Cs3Pa2O5F2 [I4/mmm] | r²SCAN | calculated band gap Eg: 0.00 eV
LaPrO2Te [I4mm] | HSE (remark: 4f levels left out) | calculated band gap Eg: 2.56 eV
monoclinic AlAu3Sc [C2/m, monoclinic] | r²SCAN | absorption cross section per unit volume of a small sphere in water from 400 to 700 nm: 16 μm²/μm³ | absorption cross section per unit volume of a small sphere in water from 700 to 1350 nm: 4.7 μm²/μm³
tetragonal CuFeRh [P4/nmm, tetragonal] | r²SCAN | single-crystal elastic constant C11: 238 GPa | single-crystal elastic constant C12: 160 GPa | single-crystal elastic constant C13: 173 GPa | single-crystal elastic constant C33: 245 GPa | single-crystal elastic constant C44: 117 GPa | single-crystal elastic constant C66: 131 GPa